{"compound": "Ru", "space_group": "P6₃/mmc", "system": "Pd solute–vacancy exchange jump into a neighboring Ru site, migration path of 2.7 Å, initial-to-final site vector (1, 1, 0) in crystal coordinates", "method": "r2SCAN + a wind-force scattering model", "remark": "this method missed its lab check; its sign is often wrong in transition metals", "electron-wind coefficient K = Z*_wind ρ for current along the jump (negative for a push along the electron flow) [μΩ·cm]": -35}
{"compound": "Nb", "space_group": "Im-3m", "system": "jump of one solute In atom into a neighboring Nb vacancy, 2.86 Å jump with fractional vector 0.5, 0.5, 0.5", "method": "PBEsol + a wind-force scattering model", "remark": "the same calculation in r2SCAN missed its lab check; its sign is often wrong in transition metals", "electron-wind coefficient K = Z*_wind ρ for current along the jump (negative for a push along the electron flow) [μΩ·cm]": 69}